Relaxed structures from a DFT study of La on Hf's site next to N on O's site in HfO2 (Pca21)

They can include metastable forms and reference structures, such as a clean host or a free molecule. Learned potentials proposed many of the starting structures, and made any amorphous part.

A periodic cell (Hf47LaNO95, charge +2), relaxed in HSE06:
144
Lattice="-5.245 -10.0681 5.0615 -5.245 5.0341 -10.1229 5.245 -5.0341 -10.1229" pbc="T T T"
Hf -0.173 -1.169 -17.708
O -1.413 0.267 -16.452
O -1.412 -4.834 -16.441
O -0.713 -2.121 -15.897
Hf -2.445 -6.188 -15.171
Hf 0.122 -3.806 -15.171
Hf -2.484 -1.129 -15.183
O -3.839 -5.236 -13.916
O -1.225 -4.843 -13.916
O -3.838 -0.197 -13.856
O -1.227 0.201 -13.923
O -4.537 -7.901 -13.351
O -1.898 -7.22 -13.382
O -4.544 -2.881 -13.351
O 0.694 -2.847 -13.354
O -1.915 -2.171 -13.363
Hf -2.792 -3.862 -12.662
Hf -2.789 -8.896 -12.635
Hf -5.419 -6.217 -12.642
Hf -0.189 -6.212 -12.644
Hf 2.441 -3.812 -12.621
Hf -0.179 -1.16 -12.65
Hf -2.783 1.173 -12.6
O -4.025 -10.274 -11.378
O -1.394 -9.899 -11.384
O -4.026 -5.227 -11.386
O 1.213 -5.228 -11.407
O -1.408 -4.846 -11.395
O 3.826 -4.845 -11.388
O -4.028 -0.193 -11.352
O -1.388 0.189 -11.391
O -0.707 -7.224 -10.868
O -3.334 -7.906 -10.84
O -5.969 -7.195 -10.809
O -3.322 -2.858 -10.845
O 1.916 -2.865 -10.833
O -5.965 -2.181 -10.832
O -0.694 -2.13 -10.792
O -3.283 2.134 -10.729
Hf 0.151 -3.88 -10.153
Hf -2.462 -11.242 -10.121
Hf -5.072 -8.903 -10.116
Hf 0.173 -8.9 -10.119
Hf -2.444 -6.226 -10.12
Hf 2.784 -6.228 -10.136
Hf -5.034 -3.844 -10.126
Hf -2.485 -1.15 -10.145
Hf -5.08 1.185 -10.098
Hf -7.526 -6.094 -9.956
O -3.845 -10.262 -8.863
O -1.221 -9.881 -8.868
O -3.833 -5.248 -8.859
O 1.396 -5.24 -8.911
O -1.211 -4.852 -8.875
O 4.018 -4.857 -8.871
O -1.274 0.28 -8.911
O -6.39 -4.808 -8.801
O -3.844 -0.202 -8.824
O -6.471 0.183 -8.849
O -1.906 -12.227 -8.313
O -4.529 -7.905 -8.299
O 0.711 -7.902 -8.322
O -7.1 -7.202 -8.283
O -1.895 -7.227 -8.336
O 3.331 -7.204 -8.318
O 0.701 -2.905 -8.342
O -4.518 -2.848 -8.32
O -7.165 -2.168 -8.302
O -1.879 -2.185 -8.339
O -4.543 2.159 -8.264
Hf -0.189 -1.156 -7.874
Hf 2.464 -3.918 -7.7
Hf -0.169 -11.196 -7.579
Hf -2.785 -8.903 -7.613
Hf 2.451 -8.884 -7.581
Hf -0.161 -6.215 -7.579
Hf -2.802 -3.883 -7.638
Hf -5.419 -1.164 -7.592
Hf -2.8 1.168 -7.57
Hf -5.366 -6.218 -7.538
Hf -8.015 -3.825 -7.511
O 1.304 -5.208 -6.387
O -1.516 -4.964 -6.404
O -1.4 -0.089 -6.36
O -4.014 -10.258 -6.33
O 1.221 -10.246 -6.321
O -1.394 -9.862 -6.327
O -9.278 -5.206 -6.279
O -4.052 -5.163 -6.313
O -6.66 -4.852 -6.299
O -4.077 -0.161 -6.299
O 1.855 -2.483 -6.007
N 0.692 -1.637 -5.951
O -0.703 -12.238 -5.804
O -3.34 -7.891 -5.815
O 1.922 -7.89 -5.764
O -0.69 -7.194 -5.76
O -3.116 -2.837 -5.811
O -5.914 -2.175 -5.788
O -5.935 -7.183 -5.746
O -8.572 -2.847 -5.748
O -3.302 2.127 -5.737
Hf -2.422 -11.249 -5.075
Hf -5.069 -8.873 -5.097
Hf -2.485 -6.239 -5.062
Hf 0.167 -13.906 -5.032
Hf 0.178 -8.884 -5.048
Hf -7.708 -6.209 -5.021
Hf -5.081 -3.859 -5.037
La -0.033 -3.745 -4.982
Hf -2.611 -1.076 -4.988
O -3.842 -10.262 -3.8
O -1.217 -9.899 -3.79
O -9.09 -5.219 -3.772
O -3.879 -5.239 -3.792
O -6.451 -4.829 -3.788
O -3.881 -0.145 -3.765
O -1.259 0.195 -3.797
O -1.353 -4.99 -3.686
O -1.758 -2.277 -3.45
O -1.889 -12.269 -3.303
O -4.529 -7.922 -3.253
O -1.897 -7.288 -3.275
O -4.454 -2.803 -3.311
O -7.177 -7.182 -3.194
O 0.822 -2.778 -3.023
Hf -2.755 -8.866 -2.557
Hf -5.422 -6.224 -2.533
Hf -0.159 -6.234 -2.492
Hf -2.796 -3.895 -2.528
Hf -0.156 -1.13 -2.481
O -4.018 -5.251 -1.265
O -1.399 -9.856 -1.243
O -1.402 -4.844 -1.225
O -4.074 -10.377 -1.142
O -3.332 -2.865 -0.762
O -3.341 -7.981 -0.724
O -5.965 -7.254 -0.73
O -0.713 -2.169 -0.724
Hf -2.454 -6.219 0.015
Hf -5.091 -8.829 0.121
O -3.795 -10.198 1.329
O -3.84 -5.224 1.264
O -4.542 -7.87 1.837

A periodic cell (Hf47LaNO95, charge +1, net moment 1 μB), relaxed in HSE06:
144
Lattice="-5.245 -10.0681 5.0615 -5.245 5.0341 -10.1229 5.245 -5.0341 -10.1229" pbc="T T T"
Hf -0.168 -1.183 -17.704
O -1.393 -4.829 -16.46
O -1.404 0.194 -16.41
O -0.71 -2.171 -15.892
Hf -2.414 -6.184 -15.191
Hf 0.173 -3.862 -15.199
Hf -2.436 -1.186 -15.148
O -3.851 -5.229 -13.917
O -1.216 -4.818 -13.914
O -3.832 -0.188 -13.914
O -1.209 0.19 -13.898
O -1.904 -7.207 -13.394
O -4.538 -2.871 -13.361
O 0.706 -2.862 -13.386
O -1.92 -2.163 -13.346
O -4.47 -7.812 -13.136
Hf -0.183 -6.223 -12.677
Hf 2.436 -3.888 -12.73
Hf -2.798 -8.886 -12.619
Hf -5.428 -6.15 -12.585
Hf -2.78 -3.859 -12.636
Hf -0.161 -1.172 -12.636
Hf -2.787 1.181 -12.628
O 3.729 -4.946 -11.472
O -1.404 -9.874 -11.377
O 1.173 -5.251 -11.409
O -4.024 -5.21 -11.367
O -1.419 -4.85 -11.386
O -4.019 -0.191 -11.386
O -1.405 0.187 -11.375
O -4.038 -10.265 -11.35
O -0.717 -7.194 -10.851
O 1.971 -2.962 -10.899
O -5.935 -2.175 -10.866
O -5.95 -7.177 -10.786
O -3.318 -2.865 -10.834
O -0.679 -2.183 -10.844
O -3.318 2.157 -10.811
O -3.296 -7.933 -10.73
Hf 0.17 -8.866 -10.17
Hf 0.145 -3.92 -10.17
Hf -2.463 -11.241 -10.118
Hf -5.083 -8.889 -10.114
Hf -2.464 -6.216 -10.104
Hf 2.764 -6.236 -10.119
Hf -5.071 -3.847 -10.096
Hf -2.449 -1.175 -10.118
Hf -5.07 1.18 -10.117
O -1.233 -9.826 -8.867
O 1.341 -5.209 -8.855
O -3.844 -0.206 -8.862
O -6.457 0.183 -8.867
O -1.262 0.206 -8.852
O -3.843 -10.268 -8.815
O -3.844 -5.232 -8.846
O 3.906 -4.949 -8.781
O -6.462 -4.846 -8.849
O -1.209 -4.836 -8.847
O 0.909 -2.646 -8.53
O -7.137 -2.178 -8.354
O -1.867 -12.257 -8.334
O -4.548 -7.918 -8.261
O 0.706 -7.901 -8.34
O -7.168 -7.203 -8.299
O -1.942 -7.199 -8.285
O 3.324 -7.249 -8.307
O -4.519 -2.867 -8.306
O -1.874 -2.199 -8.32
O -4.55 2.16 -8.299
Hf -0.067 -11.186 -7.819
Hf -2.872 -8.868 -7.58
Hf 2.457 -8.892 -7.585
Hf -5.433 -6.189 -7.578
Hf -0.192 -6.245 -7.587
Hf 2.445 -3.956 -7.554
Hf -8.017 -3.871 -7.594
Hf -2.789 -3.875 -7.578
Hf -5.406 -1.173 -7.598
Hf -0.228 -1.133 -7.559
Hf -2.808 1.185 -7.599
O 1.198 -10.236 -6.365
O -9.201 -5.277 -6.371
O -4.047 -10.267 -6.254
O -1.317 -10.108 -6.311
O -4.022 -5.237 -6.326
O 1.203 -5.243 -6.321
O -1.401 -4.885 -6.319
O -6.626 -4.81 -6.32
O -4.018 -0.185 -6.341
O -1.407 0.194 -6.33
N -1.106 -11.404 -5.923
O -8.507 -2.746 -5.888
O -3.333 -7.924 -5.773
O 1.913 -7.901 -5.752
O -0.749 -7.315 -5.821
O -5.972 -7.173 -5.779
O -3.317 -2.88 -5.788
O 1.901 -2.861 -5.82
O -0.71 -2.202 -5.822
O -5.904 -2.135 -5.768
O -3.323 2.168 -5.771
La 0.011 -13.717 -5.062
Hf -2.464 -6.214 -5.055
Hf -5.077 -3.857 -5.06
Hf -2.455 -1.195 -5.064
Hf 0.204 -8.894 -4.991
Hf -5.126 -8.84 -5.044
Hf -7.739 -6.165 -5.05
Hf 0.171 -3.861 -5.039
Hf -2.893 -11.451 -4.688
O -1.325 -9.896 -3.786
O -3.833 -5.208 -3.816
O -1.208 -4.862 -3.81
O -6.471 -4.831 -3.798
O -3.855 -0.215 -3.825
O -1.215 0.17 -3.823
O -3.98 -10.127 -3.68
O -9.09 -5.218 -3.739
O -1.782 -12.386 -3.265
O -4.534 -7.824 -3.258
O 0.713 -2.866 -3.253
O -1.899 -2.2 -3.292
O -7.169 -7.197 -3.232
O -1.906 -7.184 -3.245
O -4.535 -2.87 -3.246
Hf -2.798 -8.828 -2.491
Hf -5.432 -6.179 -2.527
Hf -0.153 -6.186 -2.527
Hf -2.787 -3.864 -2.549
Hf -0.161 -1.173 -2.512
O -4.018 -5.219 -1.29
O -1.382 -4.836 -1.284
O -4.035 -10.26 -1.241
O -1.423 -9.864 -1.239
O -3.33 -7.885 -0.696
O -5.933 -7.175 -0.683
O -3.331 -2.874 -0.744
O -0.708 -2.171 -0.705
Hf -2.473 -11.245 0.02
Hf -5.081 -8.903 0.003
Hf -2.406 -6.201 -0.025
O -3.808 -5.202 1.205
O -3.845 -10.247 1.253
O -4.55 -7.929 1.836

A periodic cell (Hf47LaNO95), relaxed in HSE06:
144
Lattice="-5.245 -10.0681 5.0615 -5.245 5.0341 -10.1229 5.245 -5.0341 -10.1229" pbc="T T T"
Hf -0.185 -1.15 -17.691
O -1.403 -4.842 -16.432
O -1.381 0.224 -16.427
O -3.323 -2.897 -15.861
O -0.711 -2.16 -15.888
Hf -2.455 -6.215 -15.182
Hf 0.163 -3.851 -15.172
Hf -2.451 -1.164 -15.17
O -3.863 -5.253 -13.93
O -1.219 -4.86 -13.919
O -1.178 0.177 -13.901
O -3.719 -0.246 -13.754
O -4.546 -7.896 -13.356
O -1.916 -7.204 -13.364
O -4.569 -2.917 -13.382
O 0.708 -2.881 -13.365
O -1.899 -2.213 -13.369
Hf -5.425 -6.194 -12.66
Hf -2.784 -3.893 -12.674
Hf -0.169 -1.198 -12.652
Hf -2.799 -8.888 -12.642
Hf -0.162 -6.215 -12.65
Hf 2.446 -3.864 -12.645
Hf -2.731 1.195 -12.567
O -4.019 -10.256 -11.383
O -1.391 -9.865 -11.389
O -4.015 -5.221 -11.396
O 1.213 -5.227 -11.381
O -1.411 -4.843 -11.392
O 3.825 -4.845 -11.375
O -1.365 0.171 -11.361
O -3.963 -0.145 -11.265
O -3.391 -2.795 -10.926
O -3.313 -7.907 -10.833
O -5.905 -7.168 -10.827
O -0.69 -7.202 -10.837
O 1.917 -2.864 -10.842
O -5.963 -2.199 -10.767
O -0.72 -2.181 -10.833
O -3.26 2.149 -10.683
Hf -2.442 -11.243 -10.125
Hf -5.071 -8.89 -10.114
Hf 0.176 -8.89 -10.11
Hf -2.439 -6.221 -10.122
Hf 2.773 -6.201 -10.085
Hf -5.07 -3.898 -10.112
Hf 0.167 -3.865 -10.117
Hf -2.442 -1.169 -10.095
Hf -5.075 1.219 -10.072
O -3.824 -10.269 -8.862
O -1.205 -9.891 -8.859
O -3.843 -5.23 -8.873
O 1.387 -5.206 -8.858
O -6.469 -4.833 -8.852
O -1.218 -4.848 -8.869
O -1.225 0.212 -8.851
O 4.012 -4.829 -8.841
O -3.844 -0.194 -8.803
O -6.458 0.198 -8.813
O -1.911 -12.255 -8.316
O -4.532 -7.904 -8.3
O 0.708 -7.903 -8.308
O -7.148 -7.211 -8.336
O -1.918 -7.23 -8.334
O 3.312 -7.193 -8.281
O -4.549 -2.864 -8.326
O 0.703 -2.847 -8.322
O -7.179 -2.159 -8.277
O -1.923 -2.179 -8.342
O -4.562 2.183 -8.25
Hf -0.169 -11.254 -7.59
Hf -2.782 -8.924 -7.612
Hf 2.457 -8.893 -7.567
Hf -5.439 -6.222 -7.606
Hf -0.169 -6.22 -7.579
Hf -8.045 -3.865 -7.588
Hf 2.433 -3.852 -7.562
Hf -2.817 -3.85 -7.619
Hf -5.414 -1.169 -7.577
Hf -0.185 -1.159 -7.615
Hf -2.807 1.2 -7.582
O 1.299 -5.334 -6.35
O -4.087 -5.216 -6.357
O -1.537 -4.951 -6.406
O -4.027 -10.294 -6.332
O 1.218 -10.272 -6.338
O -1.408 -9.914 -6.337
O -9.271 -5.222 -6.316
O -6.663 -4.846 -6.327
O -4.027 -0.186 -6.301
O -1.415 0.3 -6.322
O -0.764 -1.992 -5.883
O -0.702 -12.239 -5.767
O -3.337 -7.979 -5.798
O -0.761 -7.259 -5.814
O -5.944 -7.213 -5.793
O -8.573 -2.874 -5.767
O -3.325 -2.876 -5.795
O 1.96 -2.793 -5.838
O -5.948 -2.159 -5.768
O -3.336 2.179 -5.757
Hf -2.587 -6.229 -5.202
Hf -2.46 -11.248 -5.058
Hf -5.077 -8.919 -5.075
Hf 0.16 -8.9 -5.088
Hf -5.091 -3.848 -5.056
Hf -2.458 -1.147 -5.087
Hf 0.163 -13.924 -5.038
Hf -7.692 -6.187 -5.032
La 0.012 -3.862 -4.898
O -3.846 -10.24 -3.801
O -1.269 -9.786 -3.783
O -9.097 -5.222 -3.786
O -3.917 -5.223 -3.839
O -6.484 -4.821 -3.79
O -3.838 -0.209 -3.772
O -1.242 0.147 -3.783
N -1.398 -5.469 -3.608
O -1.794 -2.374 -3.374
O -1.908 -12.214 -3.253
O -4.475 -7.857 -3.28
O -7.143 -7.179 -3.211
O -1.92 -6.805 -3.157
O -4.517 -2.865 -3.24
O 0.783 -2.851 -2.911
Hf -2.847 -8.907 -2.491
Hf -5.423 -6.191 -2.529
Hf -2.816 -3.93 -2.5
Hf -0.177 -1.165 -2.47
Hf 0.068 -6.299 -2.331
O -4.014 -10.192 -1.31
O -1.401 -9.861 -1.267
O -4.015 -5.23 -1.263
O -1.354 -4.805 -1.183
O -3.33 -7.881 -0.714
O -5.924 -7.176 -0.697
O -3.317 -2.864 -0.72
O -0.704 -2.119 -0.648
Hf -2.438 -11.241 -0.007
Hf -5.098 -8.889 0.016
Hf -2.435 -6.188 0.025
O -3.855 -10.28 1.251
O -3.835 -5.222 1.267
O -4.552 -7.922 1.827

A periodic cell (Hf47LaNO95, charge +2), relaxed in DD-r2SCAN (21.2% exact exchange):
144
Lattice="-5.2256 -10.0338 5.043 -5.2256 5.0169 -10.086 5.2256 -5.0169 -10.086" pbc="T T T"
Hf -0.174 -1.165 -17.644
O -1.4 -4.814 -16.384
O -1.405 0.271 -16.394
O -0.705 -2.107 -15.827
Hf -2.438 -6.167 -15.119
Hf 0.12 -3.797 -15.118
Hf -2.478 -1.126 -15.128
O -3.833 -5.226 -13.868
O -1.228 -4.822 -13.869
O -1.232 0.205 -13.873
O -3.833 -0.203 -13.809
O -4.528 -7.883 -13.292
O -1.899 -7.19 -13.324
O -4.535 -2.881 -13.291
O 0.683 -2.848 -13.293
O -1.916 -2.157 -13.3
Hf -2.779 -8.87 -12.592
Hf -5.4 -6.196 -12.599
Hf -0.189 -6.189 -12.6
Hf -2.783 -3.853 -12.617
Hf 2.431 -3.802 -12.576
Hf -0.179 -1.156 -12.605
Hf -2.774 1.164 -12.557
O 1.215 -5.218 -11.367
O -1.397 -4.825 -11.357
O -1.377 0.192 -11.351
O -4.005 -10.245 -11.34
O -1.384 -9.861 -11.346
O -4.005 -5.216 -11.346
O 3.819 -4.823 -11.347
O -4.008 -0.2 -11.315
O -3.317 -7.888 -10.79
O -5.941 -7.165 -10.76
O -0.7 -7.193 -10.819
O -3.303 -2.858 -10.793
O 1.914 -2.866 -10.781
O -5.937 -2.168 -10.782
O -0.685 -2.116 -10.737
O -3.265 2.118 -10.681
Hf -2.455 -11.203 -10.086
Hf -5.056 -8.875 -10.08
Hf 0.17 -8.873 -10.084
Hf -2.437 -6.204 -10.086
Hf 2.771 -6.206 -10.099
Hf 0.148 -3.87 -10.118
Hf -5.018 -3.834 -10.09
Hf -2.478 -1.147 -10.108
Hf -5.062 1.177 -10.064
Hf -7.503 -6.073 -9.922
O 1.381 -5.229 -8.879
O -1.276 0.28 -8.878
O -3.84 -10.234 -8.834
O -1.224 -9.846 -8.839
O -3.828 -5.238 -8.828
O -6.377 -4.785 -8.77
O -1.216 -4.832 -8.847
O 3.996 -4.838 -8.841
O -3.837 -0.207 -8.796
O -6.455 0.187 -8.82
O -1.909 -12.179 -8.271
O -4.522 -7.887 -8.258
O 0.701 -7.885 -8.281
O -1.896 -7.2 -8.3
O 3.31 -7.174 -8.276
O 0.688 -2.904 -8.3
O -4.509 -2.847 -8.279
O -7.147 -2.154 -8.262
O -1.882 -2.172 -8.296
O -7.085 -7.172 -8.245
O -4.533 2.143 -8.223
Hf -0.189 -1.153 -7.845
Hf 2.453 -3.905 -7.673
Hf -0.168 -11.161 -7.555
Hf -2.775 -8.877 -7.587
Hf 2.442 -8.859 -7.555
Hf -0.162 -6.196 -7.554
Hf -2.794 -3.874 -7.613
Hf -5.4 -1.159 -7.566
Hf -5.349 -6.196 -7.512
Hf -7.988 -3.815 -7.488
Hf -2.791 1.163 -7.544
O 1.302 -5.198 -6.366
O -1.513 -4.956 -6.388
O -3.993 -10.232 -6.311
O 1.224 -10.22 -6.301
O -1.382 -9.824 -6.307
O -9.236 -5.195 -6.259
O -4.034 -5.152 -6.291
O -6.63 -4.831 -6.279
O -4.054 -0.168 -6.281
O -1.38 -0.079 -6.331
O 1.856 -2.482 -5.984
N 0.696 -1.626 -5.925
O -0.694 -12.191 -5.773
O -3.323 -7.876 -5.784
O -3.093 -2.839 -5.778
O -5.886 -2.161 -5.757
O 1.921 -7.873 -5.732
O -5.907 -7.153 -5.715
O -0.683 -7.166 -5.728
O -8.534 -2.846 -5.719
O -3.283 2.11 -5.704
Hf -2.414 -11.21 -5.06
Hf -5.052 -8.847 -5.08
Hf 0.164 -13.863 -5.015
Hf 0.176 -8.858 -5.031
Hf -7.681 -6.187 -5.005
Hf -2.48 -6.221 -5.044
Hf -5.063 -3.849 -5.022
La -0.045 -3.729 -4.974
Hf -2.602 -1.071 -4.971
O -3.833 -10.232 -3.792
O -1.22 -9.862 -3.779
O -9.064 -5.209 -3.762
O -3.873 -5.228 -3.781
O -6.435 -4.808 -3.777
O -3.875 -0.151 -3.755
O -1.263 0.198 -3.783
O -1.357 -4.971 -3.677
O -1.758 -2.263 -3.425
O -1.889 -12.222 -3.283
O -1.898 -7.258 -3.251
O -4.445 -2.801 -3.291
O -4.521 -7.905 -3.23
O -7.159 -7.152 -3.173
O 0.809 -2.779 -3
Hf -2.747 -8.842 -2.548
Hf -5.403 -6.202 -2.526
Hf -0.16 -6.212 -2.487
Hf -2.789 -3.884 -2.518
Hf -0.156 -1.125 -2.471
O -3.999 -5.239 -1.263
O -4.045 -10.338 -1.151
O -1.388 -9.82 -1.241
O -1.391 -4.824 -1.224
O -3.324 -7.958 -0.712
O -5.939 -7.222 -0.718
O -3.315 -2.863 -0.747
O -0.705 -2.154 -0.707
Hf -2.447 -6.198 0.012
Hf -5.077 -8.807 0.111
O -3.791 -10.171 1.319
O -3.833 -5.213 1.256
O -4.534 -7.855 1.837

A periodic cell (Hf47LaNO95, charge +1, net moment 1 μB), relaxed in DD-r2SCAN (21.2% exact exchange):
144
Lattice="-5.2256 -10.0338 5.043 -5.2256 5.0169 -10.086 5.2256 -5.0169 -10.086" pbc="T T T"
Hf -0.167 -1.174 -17.641
O -1.38 -4.807 -16.401
O -1.392 0.199 -16.352
O -0.701 -2.156 -15.82
Hf -2.405 -6.16 -15.135
Hf 0.171 -3.85 -15.142
Hf -2.429 -1.181 -15.094
O -3.849 -5.223 -13.866
O -1.221 -4.795 -13.864
O -3.826 -0.195 -13.863
O -1.213 0.194 -13.848
O -1.907 -7.174 -13.33
O -4.532 -2.874 -13.299
O 0.694 -2.861 -13.322
O -1.922 -2.148 -13.283
O -4.465 -7.799 -13.065
Hf 2.425 -3.877 -12.683
Hf -2.787 -8.859 -12.573
Hf -0.184 -6.2 -12.629
Hf -2.771 -3.849 -12.59
Hf -0.161 -1.166 -12.589
Hf -2.776 1.174 -12.582
Hf -5.408 -6.127 -12.536
O 1.173 -5.239 -11.366
O 3.716 -4.934 -11.434
O -4.016 -10.236 -11.308
O -1.392 -9.833 -11.337
O -4.002 -5.198 -11.324
O -1.408 -4.829 -11.345
O -3.996 -0.197 -11.345
O -1.39 0.192 -11.333
O -0.707 -7.16 -10.796
O 1.978 -2.962 -10.844
O -3.299 -2.863 -10.781
O -5.907 -2.16 -10.812
O -0.667 -2.168 -10.791
O -3.298 2.141 -10.757
O -3.276 -7.914 -10.676
O -5.923 -7.144 -10.73
Hf -2.457 -11.199 -10.081
Hf -5.064 -8.859 -10.076
Hf 0.169 -8.837 -10.133
Hf -2.456 -6.193 -10.065
Hf 2.752 -6.214 -10.081
Hf 0.144 -3.909 -10.131
Hf -5.053 -3.837 -10.058
Hf -2.441 -1.169 -10.081
Hf -5.051 1.173 -10.079
O -3.836 -10.238 -8.782
O -1.238 -9.786 -8.838
O -3.837 -5.22 -8.813
O 1.329 -5.197 -8.821
O 3.885 -4.928 -8.752
O -6.445 -4.825 -8.817
O -1.211 -4.814 -8.815
O -3.837 -0.212 -8.829
O -6.44 0.188 -8.834
O -1.265 0.211 -8.819
O 0.901 -2.642 -8.488
O -1.87 -12.206 -8.29
O 0.696 -7.883 -8.296
O -7.149 -7.171 -8.255
O 3.304 -7.217 -8.261
O -4.51 -2.865 -8.262
O -7.119 -2.162 -8.309
O -1.875 -2.185 -8.278
O -4.54 2.145 -8.255
O -4.539 -7.899 -8.216
O -1.942 -7.167 -8.239
Hf -0.071 -11.146 -7.794
Hf 2.449 -8.865 -7.558
Hf -5.412 -6.168 -7.55
Hf -0.19 -6.222 -7.559
Hf -7.986 -3.86 -7.564
Hf -5.386 -1.168 -7.569
Hf -2.798 1.18 -7.57
Hf -2.856 -8.844 -7.549
Hf -2.779 -3.865 -7.549
Hf 2.435 -3.943 -7.526
Hf -0.229 -1.128 -7.529
O 1.202 -10.215 -6.342
O -1.304 -10.049 -6.293
O -9.162 -5.265 -6.348
O -4 -5.226 -6.303
O 1.206 -5.232 -6.297
O -1.388 -4.861 -6.295
O -6.594 -4.79 -6.298
O -3.996 -0.19 -6.317
O -1.395 0.201 -6.306
O -4.021 -10.241 -6.23
N -1.103 -11.349 -5.899
O -0.739 -7.279 -5.785
O -3.299 -2.878 -5.754
O 1.898 -2.858 -5.786
O -8.459 -2.753 -5.845
O -0.703 -2.187 -5.788
O -3.314 -7.905 -5.737
O 1.911 -7.886 -5.717
O -5.943 -7.14 -5.743
O -5.873 -2.118 -5.731
O -3.304 2.152 -5.734
La 0 -13.658 -5.049
Hf 0.199 -8.869 -4.975
Hf -5.108 -8.81 -5.024
Hf -2.456 -6.192 -5.036
Hf -7.712 -6.142 -5.03
Hf 0.169 -3.851 -5.019
Hf -5.059 -3.845 -5.04
Hf -2.448 -1.188 -5.045
Hf -2.887 -11.406 -4.669
O -1.333 -9.859 -3.775
O -3.827 -5.196 -3.801
O -6.454 -4.809 -3.784
O -1.21 -4.842 -3.795
O -3.849 -0.221 -3.81
O -1.219 0.175 -3.809
O -3.975 -10.094 -3.665
O -9.064 -5.206 -3.726
O -1.898 -2.187 -3.27
O -1.779 -12.337 -3.244
O -4.526 -7.804 -3.23
O -7.149 -7.163 -3.202
O -1.907 -7.151 -3.218
O -4.526 -2.869 -3.219
O 0.704 -2.866 -3.228
Hf -2.79 -8.799 -2.48
Hf -5.411 -6.154 -2.517
Hf -0.151 -6.166 -2.517
Hf -2.775 -3.854 -2.54
Hf -0.161 -1.169 -2.502
O -3.995 -5.208 -1.285
O -1.369 -4.814 -1.28
O -4.013 -10.23 -1.235
O -1.411 -9.825 -1.234
O -3.312 -7.866 -0.676
O -5.902 -7.139 -0.659
O -3.312 -2.873 -0.729
O -0.699 -2.159 -0.689
Hf -2.466 -11.204 0.023
Hf -5.064 -8.874 0.006
Hf -2.398 -6.177 -0.025
O -3.8 -5.187 1.198
O -3.84 -10.217 1.25
O -4.544 -7.911 1.855
